Mg2YAsO6 (#146) (R3 order with 54% unlike pairs) was studied in r²SCAN, where its volume per atom equals 10.5 A^3/atom. Within HSE06+D3(BJ), C8H5ClN2O6 (#2) is found to have a computed VBM–CBM gap of 3.77 eV. Xe (P63/mmc) was studied in r2SCAN+D3(BJ), where its Voigt–Reuss–Hill shear modulus equals 1.86 GPa, its VRH Young's modulus equals 4.62 GPa, its structural energy difference ΔE relative to the fcc phase equals -0.01 meV/atom and its ν (Hill average) equals 0.241. AgCNS (C2/c) was studied in r²SCAN, where its me* equals 0.69 m_0. Ti2CoPd2Si4 (#164) was studied in MACE-MPA-0 (machine-learned potential), where its C11 equals 208.2 GPa, its C12 equals 127.1 GPa, its C13 equals 134.4 GPa, its C33 equals 222.3 GPa and its C44 equals 0.02 GPa. Ca2Al2Se3Te2 (#164) was studied in PET-OMAD-S+D3(BJ) (machine-learned potential) (remark: without LO-TO splitting), where its ω_max(Γ) equals 467 1/cm. Be2CuAlTe4 (I-42m) was studied in r²SCAN, where its hole conductivity effective mass (directional harmonic mean) equals 0.332 m_0, its Voigt–Reuss–Hill shear modulus equals 33.50 GPa, its VRH Young's modulus equals 84.27 GPa, its C11 equals 87.72 GPa and its C12 equals 41.16 GPa. AgAuAl (#38) was studied in EAM (force field), where its ω_max(Γ) of the simulation cell equals 231.1 1/cm and its energy per atom referenced to the Fmm2 atomic arrangement equals -7.411 meV/atom. SiO2 (I41/amd) was studied in vdW-DF2, where its formation energy equals -2.62 eV per atom. In the lab, SiO2 (quartz α) shows a formation enthalpy of -910.9 kJ/mol. Within PBEsol, wolframite-type MnMoO4 (#13) (-1.5% biaxial strain in the (001) plane) is found to have a largest local magnetic moment (spin contribution) of 4.076 μ_B, an E(ε) − E(0) of 3.391 meV/atom and a half-trace of the in-plane stress tensor (compression negative) of -3.012 GPa. full-Heusler MnCo2Al (+0.75% biaxial strain in the (001) plane) was studied in LDA, where its net spin moment equals 1.00 μB/atom. When unstrained MnCo2Al (L2_1 Heusler, Fm-3m) is measured, the saturation moment per atom is 1.01 μB. M'-YTaO4 (#13) (+3.6% shear strain between [100] and [010]) was studied in BEEF-vdW, where its E(ε) − E(0) equals 3.182 meV/atom and its shear stress equals 2.219 GPa. CuSiF6 (P-1) was studied in HSE06, where its largest local magnetic moment (spin contribution) equals 0.873 μ_B. Cd3Be5S4Se4 (#156) (at 12 GPa) was studied in PBEsol, where its volume per atom equals 16.7 A^3/atom. Within OFR2, ordered Sr0.5Ca0.5Pt2Sb2 (#99) (+4.5% biaxial strain in the (001) plane, other dimensions held) (remark: doubtful) is found to have an electronic DOS in a window of about ±0.2 eV centered on the Fermi energy of 0.529 states/eV per atom and an E(ε) − E(0) of 50.91 meV/atom. Within PET-OMat-S (machine-learned potential), CsRbIrCl4Br2 (#119) is found to have a lowest zone-center optical phonon frequency (negative if imaginary) of 31.00 1/cm. Within MACE-MPA-0 (machine-learned potential), PdAu8 (#139) is found to have a Voigt–Reuss–Hill shear modulus of 25.36 GPa, a VRH Young's modulus of 71.70 GPa, a C11 of 179.4 GPa, a C12 of 109.0 GPa, a C13 of 127.8 GPa and a C33 of 159.5 GPa. Within EAM (force field), NiAg8 (#139) is found to have a volume per atom of 16.6 A^3/atom. Co (#213) (-1.2% biaxial strain in the (001) plane) was studied in MACE-MPA-0 (machine-learned potential), where its E(ε) − E(0) equals 3.238 meV/atom and its half-trace of the in-plane stress tensor (compression negative) equals -3.952 GPa. RhPt8 (#139) (+0.75% uniaxial strain along [001]) was studied in HSE06, where its electronic DOS in a window of about ±0.2 eV centered on the Fermi energy equals 1.435 states/eV per atom, its E(ε) − E(0) equals 0.214 meV/atom and its stress along the uniaxial loading direction (positive for tension) equals 0.661 GPa. Within r²SCAN, Na2ZrSO6 (#148) is found to have a computed minimum direct band gap of 3.321 eV. Na2AlCoO4 (#10) was studied in PBEsol, where its volume per atom equals 9.4 A^3/atom. Within r2SCAN+D3(BJ), ZnGa2SiO6 (#187) (at 4 GPa) is found to have a unit cell dimension a of 3.116 Å, a lattice parameter c of 11.90 Å, a density of 5.460 g/cm^3, a ⟨dNN⟩ of 1.803 Å, a minimum first-shell coordination distance d_min of Zn of 1.799 Å and a distance from zinc to the furthest atom in its first coordination sphere of 1.799 Å. Within r2SCAN+rVV10, Ta2WVTe8 (#156) is found to have a largest local magnetic moment (spin contribution) of 1.275 μ_B.